Calculated properties

HSE06 with spin–orbit coupling gives p-type transport in SrCuAs [P6_3/mmc] a Seebeck coefficient at 300 K and a carrier concentration of 1e+18 cm⁻³ of 300 μV/K, a Seebeck coefficient at 300 K and a carrier concentration of 1e+19 cm⁻³ of 143 μV/K and a Seebeck coefficient at 300 K and a carrier concentration of 1e+20 cm⁻³ of 64 μV/K.

HSE06 with spin–orbit coupling gives conduction-band electrons in caesium uranate (Cs2UO4) [I4/mmm] a Seebeck coefficient at 300 K and a carrier concentration of 1e+18 cm⁻³ of -612 μV/K, a Seebeck coefficient at 300 K and a carrier concentration of 1e+19 cm⁻³ of -414 μV/K, a Seebeck coefficient at 300 K and a carrier concentration of 1e+20 cm⁻³ of -215 μV/K and a Seebeck coefficient at 300 K and a carrier concentration of 1e+21 cm⁻³ of -43 μV/K.